DFT results

According to MACE-MPA-0+D3(BJ) (machine-learned potential), ordered In0.125Ga0.375Al0.5As (R3m) has an average volume per atom of 23.4 A^3/atom. According to r²SCAN, NaNdSe2 (R-3m) has an average volume per atom of 27.3 A^3/atom.